Simulation summary

According to HSE, an oxygen vacancy defect (Vac(O)) in hexagonal lanthanum oxide (space group P-3m1, no. 164) (charge -1, spin 1/2, on the O site with 6 La at a mean 2.73 Å, about C3v symmetry, nucleus: La with 6 O at 2.34 to 2.73 Å, 6.13 Å from the atom with the most spin, mean of 3 alike) (remark: hardly checked against measurements for such a metal; this charge is never the stable one; the defect's images may have set the spin's place; the orbital term is left out, and may be large; the isotropic part lacks core polarization) has a ¹³⁹La Fermi contact hyperfine coupling of -7.29 MHz and an axial component T of the ¹³⁹La A-tensor (A∥ = a_iso + 2T) of -0.73 MHz.

According to PBEsol on HSE06 geometries, a lanthanum atom occupying a zirconium lattice site (La(Zr)) in HfZrO4 (HZO) (space group Pc, no. 7) (polar orthorhombic phase, Hf and Zr in alternate (001) planes, charge +1, spin 1, about C1 symmetry, nucleus: La with 8 O at 2.29 to 3.00 Å, part of the defect, 4.72 Å from the atom with the most spin) (remark: a lower, rearranged state exists; the defect's images may have set the spin's place; the isotropic part lacks core polarization) has a ¹³⁹La Fermi contact hyperfine coupling of 38.3 MHz and an axial component T of the ¹³⁹La A-tensor (A∥ = a_iso + 2T) of 22.9 MHz.